Computed values

Ti2N2FBr in Pmm2, sheet, 1 layer | PBE+D3(BJ) (remark: doubtful) | electron affinity (EA) 5.95 eV
CuTi(100) in Pnma, no. 62, 10.4 Å thick film | PET-OMAD-S (machine-learned potential) | surface energy σ 1.93 J m-2
Ga4Se3S in P3m1, Sn substituting for Ga (site 3 of 4), 1 in 16 | PBE+D3(BJ) (remark: doubtful) | net spin magnetisation per cell 0.221 Bohr magnetons | maximum local spin moment 0.015 Bohr magnetons
O1-NiO2 in P-3m1, no. 164, 2D slab, layer number N = 1 | HSE03 | IP 9.63 eV
Zn2SiO4(010) in Pbam, no. 55, 14.0 Å thick film | r2SCAN+D3(BJ) | electron affinity (EA) 3.16 eV
B3 ZnO(110), 6.4 Å thick film | GGA-PBEsol | calculated smallest direct gap 1.329 eV [experiment: bulk ZnO (zinc blende, F-43m): band gap 3.27 eV]
ScInYN3 in P-3m1 | WC | calculated maximum bandgap in the neighbourhood of the Fermi energy 0.523 eV | calculated ε(lowest unoccupied) − ε(highest occupied) 0.523 eV
CsCl-type LiAg in Pm-3m, (110) surface, 9.0 Å film | DFT-LDA (remark: doubtful: it includes the strain energy of another functional's geometry) | surface energy σ 0.79 J m-2